First-principles data

r2SCAN-D4//ωB97X-D3(BJ) run on gas-phase electron-impact dissociative ionization AuCl(N2) + e⁻ → Cl⁺ + Au(N2) + 2e⁻ (remark: not checked against measurements; a ligand is only loosely held, with no true bond) finished: thermochemical threshold energy at 0 K = 17.52 eV
CCSD(T)//ωB97X-D3(BJ) run on gas-phase dissociative ionization e⁻ + c-C4F6 → C4F5⁺ (SMILES F[C]1C(F)=C(F)C1(F)F) + F + 2 e⁻, parent molecule: hexafluorocyclobutene finished: thermochemical threshold energy at 0 K = 13.11 eV
B2GP-PLYP-D3(BJ)//ωB97X-D3(BJ) run on gas-phase dissociative electron attachment e⁻ + AlCl2(OPh) → AlCl(OPh)⁻ + Cl (remark: not checked against measurements) finished: thermochemical threshold energy at 0 K = 2.76 eV
B2GP-PLYP-D3(BJ)//ωB97X-D3(BJ) run on the gas-phase dissociative ionization e⁻ + GaCl(OH)2 → GaCl(OH) + OH⁺ + 2 e⁻ (remark: not checked against measurements) finished: thermochemical threshold energy at 0 K = 17.23 eV
CCSD(T)//ωB97X-D3(BJ) run on gas-phase dissociative ionization e⁻ + Hf(OMe) → Hf⁺ + OCH3 + 2 e⁻ (remark: not checked against measurements; an atom's spin-orbit lowering may be too small) finished: thermochemical threshold energy at 0 K = 11.76 eV
r2SCAN-D4//ωB97X-D3(BJ) run on gas-phase electron-impact dissociative ionization GeH(CF3) + e⁻ → H⁺ + Ge(CF3) + 2e⁻ (remark: not checked against measurements) finished: thermochemical threshold energy at 0 K = 16.46 eV
CCSD(T)//ωB97X-D3(BJ) run on the gas-phase dissociative ionization e⁻ + BH3(OH2) → BH2(OH2) + H⁺ + 2 e⁻ (remark: not checked against measurements) finished: thermochemical threshold energy at 0 K = 17.98 eV
PBE0-D3(BJ)//ωB97X-D3(BJ) run on the gas-phase dissociative electron attachment e⁻ + TaCl4(OtBu) → TaCl3(OtBu) + Cl⁻ (remark: not checked against measurements) finished: thermochemical threshold energy at 0 K = 0.41 eV
PBE0-D3(BJ)//ωB97X-D3(BJ) run on Ta(OH)3⁺ + O + 2e⁻ channel in electron ionization of gaseous TaO(OH)3 (remark: not checked against measurements) finished: thermochemical threshold energy at 0 K = 14.19 eV
r2SCAN-D4//ωB97X-D3(BJ) run on gas-phase dissociative electron attachment e⁻ + GeMeI3 → GeI3 + CH3⁻ (remark: not checked against measurements) finished: thermochemical threshold energy at 0 K = 2.78 eV
r2SCAN-D4//ωB97X-D3(BJ) run on gas-phase dissociative electron attachment e⁻ + Si(iPr)Cl3 → SiCl3 + iPr⁻ (remark: not checked against measurements) finished: thermochemical threshold energy at 0 K = 3.76 eV
PBE0-D3(BJ)//ωB97X-D3(BJ) run on gas-phase dissociative ionization e⁻ + SnCl(OMe) → Sn(OMe)⁺ + Cl + 2 e⁻ (remark: not checked against measurements) finished: thermochemical threshold energy at 0 K = 10.62 eV
r2SCAN-D4//ωB97X-D3(BJ) run on the gas-phase dissociative electron attachment e⁻ + SiMeCl2 → SiMeCl⁻ + Cl (remark: not checked against measurements) finished: thermochemical threshold energy at 0 K = 2.66 eV
PBE0-D3(BJ)//ωB97X-D3(BJ) run on the gas-phase ion-pair formation e⁻ + AlMe2Et → AlMe2⁺ + C2H5⁻ + e⁻ (remark: not checked against measurements) finished: thermochemical threshold energy at 0 K = 9.69 eV
ωB97M-V//ωB97X-D3(BJ) run on the gas-phase ion-pair formation e⁻ + Ti(SMe)4 → Ti(SMe)3⁺ + SMe⁻ + e⁻ (remark: not checked against measurements) finished: thermochemical threshold energy at 0 K = 8.08 eV
CCSD(T)//ωB97X-D3(BJ) run on gas-phase S⁺ formation via e⁻ + AgS → Ag + S⁺ + 2e⁻ (remark: not checked against measurements) finished: thermochemical threshold energy at 0 K = 12.47 eV